Computed values

Within PET-OMat-S (machine-learned potential), HfTaGe4 [C2/m] is found to have a shear modulus (Hill average) of 53.73 GPa, a Young's modulus (Hill average) of 139.3 GPa, a Poisson's ratio (Hill average) of 0.297, a longitudinal speed of sound in a polycrystal of 4.239 km/s, a transverse speed of sound in a polycrystal of 2.279 km/s and an elastic Debye temperature of 292.4 K.
Within PET-OMAD-S (machine-learned potential), NbMo2 [Cmmm] is found to have a shear modulus (Hill average) of 74.26 GPa, a Young's modulus (Hill average) of 200.4 GPa, a Poisson's ratio (Hill average) of 0.349, a longitudinal speed of sound in a polycrystal of 5.695 km/s, a transverse speed of sound in a polycrystal of 2.743 km/s and an elastic Debye temperature of 364.5 K.
Within MACE-MPA-0 (machine-learned potential), Cd3In2GaAs3S3 [Cm] is found to have a shear modulus (Hill average) of 20.40 GPa, a Young's modulus (Hill average) of 54.30 GPa, a Poisson's ratio (Hill average) of 0.331, a longitudinal speed of sound in a polycrystal of 4.064 km/s, a transverse speed of sound in a polycrystal of 2.042 km/s and an elastic Debye temperature of 227.0 K.
Within DFT-PBEsol, TiWSi2O8 [Imm2] (remark: doubtful) is found to have a shear modulus (Hill average) of 115.8 GPa, a Young's modulus (Hill average) of 302.4 GPa, a highest zone-centre vibration of the computed cell of 864.5 cm⁻¹, a Poisson's ratio (Hill average) of 0.306, a longitudinal speed of sound in a polycrystal of 8.179 km/s and a transverse speed of sound in a polycrystal of 4.325 km/s.
TiNi5 [Cmmm] was studied in EAM (force field), where its shear modulus (Hill average) equals 69.44 GPa, its Young's modulus (Hill average) equals 181.8 GPa, its Poisson's ratio (Hill average) equals 0.309, its longitudinal speed of sound in a polycrystal equals 5.582 km/s, its transverse speed of sound in a polycrystal equals 2.936 km/s and its elastic Debye temperature equals 430.2 K.
Within SevenNet-l3i5 (machine-learned potential), Ti5Ta [P-1] is found to have a shear modulus (Hill average) of 10.78 GPa, a Young's modulus (Hill average) of 31.33 GPa, a Poisson's ratio (Hill average) of 0.453, a longitudinal speed of sound in a polycrystal of 4.343 km/s, a transverse speed of sound in a polycrystal of 1.270 km/s and an elastic Debye temperature of 166.3 K.
Within HSE12s, BaSrMnTeO6 [F-43m] (remark: not the ground state) is found to have a shear modulus (Hill average) of 73.03 GPa, a Young's modulus (Hill average) of 186.0 GPa, a highest zone-centre vibration of the computed cell of 780.4 cm⁻¹, a largest spin moment on one atom of 4.460 μB, a Poisson's ratio (Hill average) of 0.273 and a longitudinal speed of sound in a polycrystal of 6.099 km/s.
Li2CdGeBr6 [R3] was studied in PET-OMat-S (machine-learned potential), where its shear modulus (Hill average) equals 10.51 GPa, its Young's modulus (Hill average) equals 27.67 GPa, its elastic constant C11 equals 38.83 GPa, its elastic constant C12 equals 18.15 GPa, its elastic constant C13 equals 17.74 GPa and its elastic constant C33 equals 42.01 GPa.
Ba2SrSc [P4mm] was studied in PET-MAD-S 1.6 (machine-learned potential), where its shear modulus (Hill average) equals 7.67 GPa, its Young's modulus (Hill average) equals 18.94 GPa, its Poisson's ratio (Hill average) equals 0.235, its longitudinal speed of sound in a polycrystal equals 2.517 km/s, its transverse speed of sound in a polycrystal equals 1.481 km/s and its elastic Debye temperature equals 134.1 K.
Within PET-MAD-S 1.6 (machine-learned potential), BaSrIn2 [P4/mmm] is found to have a shear modulus (Hill average) of 17.61 GPa, a Young's modulus (Hill average) of 43.49 GPa, an elastic constant C11 of 38.66 GPa, an elastic constant C12 of 22.36 GPa, an elastic constant C13 of 19.79 GPa and an elastic constant C33 of 44.80 GPa.
Within SevenNet-l3i5 (machine-learned potential), Rb6OTe2 [P-3m1] is found to have a shear modulus (Hill average) of 6.97 GPa, a Young's modulus (Hill average) of 18.29 GPa, an elastic constant C11 of 26.88 GPa, an elastic constant C12 of 10.19 GPa, an elastic constant C13 of 11.44 GPa and an elastic constant C33 of 25.54 GPa.
InSnSb [P63mc] was studied in DFT-PBEsol, where its shear modulus (Hill average) equals 19.32 GPa, its Young's modulus (Hill average) equals 49.99 GPa, its elastic constant C11 equals 58.67 GPa, its elastic constant C12 equals 30.33 GPa, its elastic constant C13 equals 31.04 GPa and its elastic constant C33 equals 61.80 GPa.
K2TaRuO6 [Fm-3m] was studied in SevenNet-0 (machine-learned potential) (remark: not the ground state), where its shear modulus (Hill average) equals 94.26 GPa, its Young's modulus (Hill average) equals 239.7 GPa, its elastic constant C11 equals 333.4 GPa, its elastic constant C12 equals 95.20 GPa, its elastic constant C44 equals 80.57 GPa and its Poisson's ratio (Hill average) equals 0.271.
Within MACE-MPA-0 (machine-learned potential), ordered Rb0.25K0.75CuO [Imm2] is found to have a shear modulus (Hill average) of 8.26 GPa, a Young's modulus (Hill average) of 22.53 GPa, a highest zone-centre vibration of the computed cell of 595.6 cm⁻¹, an energy of mixing from KCuO and RbCuO in the Cmcm structure of 4.520 meV/atom, a Poisson's ratio (Hill average) of 0.363 and a longitudinal speed of sound in a polycrystal of 3.485 km/s.
Within GFN1-xTB (tight binding), Zr3S2Se4 [R3] (remark: doubtful: it relaxed to a cell whose proportions differ from the given one's by over 8%) is found to have a shear modulus (Hill average) of 16.00 GPa, a Young's modulus (Hill average) of 42.50 GPa, an elastic constant C11 of 89.83 GPa, an elastic constant C12 of 27.78 GPa and an elastic constant C13 of 23.25 GPa.
Within PET-OMAD-S (machine-learned potential), Zr3Ga [Pm-3n] is found to have a shear modulus (Hill average) of 41.17 GPa, a Young's modulus (Hill average) of 108.2 GPa, an elastic constant C11 of 185.3 GPa, an elastic constant C12 of 52.34 GPa, an elastic constant C44 of 29.57 GPa and a Poisson's ratio (Hill average) of 0.314.
Within MACE-MPA-0 (machine-learned potential), LaLuScMg3 [I4/mmm] is found to have a shear modulus (Hill average) of 21.74 GPa, a Young's modulus (Hill average) of 55.38 GPa, an elastic constant C11 of 84.72 GPa, an elastic constant C12 of 0.88 GPa, an elastic constant C13 of 34.93 GPa and an elastic constant C33 of 56.98 GPa.
Cu2ZrP2 [P-3m1] was studied in PET-OMAD-S (machine-learned potential), where its shear modulus (Hill average) equals 45.23 GPa, its Young's modulus (Hill average) equals 121.6 GPa, its elastic constant C11 equals 224.8 GPa, its elastic constant C12 equals 88.68 GPa, its elastic constant C13 equals 82.26 GPa and its elastic constant C33 equals 218.6 GPa.
Within PET-OMat-S (machine-learned potential), LiAlC2O6 [R-3] is found to have a shear modulus (Hill average) of 48.28 GPa, a Young's modulus (Hill average) of 119.6 GPa, an elastic constant C11 of 233.1 GPa, an elastic constant C12 of 40.71 GPa, an elastic constant C13 of 16.50 GPa and an elastic constant C33 of 117.4 GPa.
Y2TaVO8 [I-4m2] was studied in PET-OMAD-S (machine-learned potential), where its shear modulus (Hill average) equals 46.37 GPa, its Young's modulus (Hill average) equals 124.7 GPa, its highest zone-centre vibration of the computed cell equals 923.4 cm⁻¹, its energy of mixing from YVO4 and YTaO4 in the I41/amd structure equals 2.903 meV/atom, its Poisson's ratio (Hill average) equals 0.345 and its longitudinal speed of sound in a polycrystal equals 6.027 km/s.
Within MACE-MPA-0 (machine-learned potential), Sr3GeO [Imma] is found to have a shear modulus (Hill average) of 28.29 GPa, a Young's modulus (Hill average) of 70.86 GPa, a Poisson's ratio (Hill average) of 0.252, a longitudinal speed of sound in a polycrystal of 4.343 km/s, a transverse speed of sound in a polycrystal of 2.501 km/s and an elastic Debye temperature of 279.8 K.
Within SevenNet-l3i5 (machine-learned potential), TaIrGe [F-43m] is found to have a shear modulus (Hill average) of 37.67 GPa, a Young's modulus (Hill average) of 105.6 GPa, an elastic constant C11 of 202.5 GPa, an elastic constant C12 of 167.8 GPa, an elastic constant C44 of 62.80 GPa and a Poisson's ratio (Hill average) of 0.402.
Within MACE-MPA-0 (machine-learned potential), YTaN2O [Pmc21] is found to have a shear modulus (Hill average) of 79.14 GPa, a Young's modulus (Hill average) of 203.9 GPa, a Poisson's ratio (Hill average) of 0.288, a longitudinal speed of sound in a polycrystal of 5.738 km/s, a transverse speed of sound in a polycrystal of 3.130 km/s and an elastic Debye temperature of 443.1 K.
Within HSEsol, HfRuCoAl [F-43m] is found to have a shear modulus (Hill average) of 139.0 GPa, a Young's modulus (Hill average) of 343.9 GPa, an elastic constant C11 of 406.9 GPa, an elastic constant C12 of 123.7 GPa, an elastic constant C44 of 137.3 GPa and a Poisson's ratio (Hill average) of 0.237.